rev-vdW-DF2 run on pristine Pd(111), ordered monolayer of the carboxylic acid C7H6O2 (R-COOH → RCOO* + ½ H2, R = phenyl), 3.81 molecules per nm², 2 per cell (remark: r2SCAN+rVV10's magnetism here may be an artefact) finished: average number of bonds to the surface = 2 per molecule, average O(molecule)–Pd(surface) bond distance = 2.09 angstrom
rev-vdW-DF2 run on clean (100) facet of MgO, ordered monolayer of the amine C6H7N (R-NH2 → RNH2*, R = phenyl), 4.55 molecules per nm², 2 per cell (remark: not every molecule is bonded to the surface) finished: average number of bonds to the surface = 0.5 per molecule, bond distance between the adsorbate N and the surface Mg = 2.39 angstrom
rev-vdW-DF2 run on pristine W(110), ordered monolayer of the thiol C6HF5S (R-SH → RS* + ½ H2, R = pentafluorophenyl), 3.54 molecules per nm², 2 per cell (remark: a packing with broken molecules is lower, so the layer may not last) finished: average number of bonds to the surface = 3 per molecule, average S(molecule)–W(surface) bond distance = 2.48 angstrom
rev-vdW-DF2 run on bare Cu(111), ordered monolayer of the phosphonic acid C10H6F17O3P (R-PO(OH)2 → RPO3H* + ½ H2, R = 1H,1H,2H,2H-perfluorodecyl), 2.6 molecules per nm², 1 per cell finished: average number of bonds to the surface = 2 per molecule, average O(molecule)–Cu(surface) bond distance = 2.00 angstrom